First-principles data

Compound & Space group & Case & Method & Result \\
\hline
orthorhombic ScInSn & Cmcm & pair: In Sn & PET-MAD, in a cluster expansion on structures that the potential relaxed and DFT didn't & critical temperature for disordering predicted by a machine-learned interatomic potential's cluster expansion 740 K; fraction of antisite defects at 1000 K (ML potential cluster expansion) 25.9 %; cluster-expansion ordering energy based on a machine-learned interatomic potential 30 meV per atom \\
tetragonal MgPd$_{2}$Cu & I4/mmm & pair: Cu Pd & PET-MAD, in a cluster expansion on structures that the potential relaxed and DFT didn't & critical temperature for disordering predicted by a machine-learned interatomic potential's cluster expansion 2370 K; fraction of antisite defects at 1000 K (ML potential cluster expansion) 1.1 %; cluster-expansion ordering energy based on a machine-learned interatomic potential 96 meV per atom \\
NbRh & P4/mmm & - & PET-MAD, in a cluster expansion on structures that the potential relaxed and DFT didn't & critical temperature for disordering predicted by a machine-learned interatomic potential's cluster expansion 2070 K; temperature at which the structure becomes fully disordered in a cluster expansion trained on machine-learning potential energies 2380 K; fraction of antisite defects at 1000 K (ML potential cluster expansion) 0.2 %; cluster-expansion ordering energy based on a machine-learned interatomic potential 152 meV per atom \\
γ-magnesium orthogermanate & - & pair: Ge Mg & PET-MAD, in a cluster expansion on structures that the potential relaxed and DFT didn't & critical temperature for disordering predicted by a machine-learned interatomic potential's cluster expansion 3740 K; temperature at which the structure becomes fully disordered in a cluster expansion trained on machine-learning potential energies 3830 K; fraction of antisite defects at 1000 K (ML potential cluster expansion) 0.0 %; cluster-expansion ordering energy based on a machine-learned interatomic potential 135 meV per atom \\
Heusler Co$_{2}$FeSi & - & pair: Co Fe & PET-OMATPES, in a cluster expansion on structures that the potential relaxed and DFT didn't & critical temperature for disordering predicted by a machine-learned interatomic potential's cluster expansion 3730 K; fraction of antisite defects at 1000 K (ML potential cluster expansion) 0.7 %; cluster-expansion ordering energy based on a machine-learned interatomic potential 150 meV per atom \\
orthorhombic NaInSn$_{2}$ & P2$_{1}$2$_{1}$2$_{1}$ & pair: In Sn & PET-MAD, in a cluster expansion on structures that the potential relaxed and DFT didn't & critical temperature for disordering predicted by a machine-learned interatomic potential's cluster expansion 370 K; temperature at which the structure becomes fully disordered in a cluster expansion trained on machine-learning potential energies 840 K; fraction of antisite defects at 1000 K (ML potential cluster expansion) 62.4 %; cluster-expansion ordering energy based on a machine-learned interatomic potential 31 meV per atom \\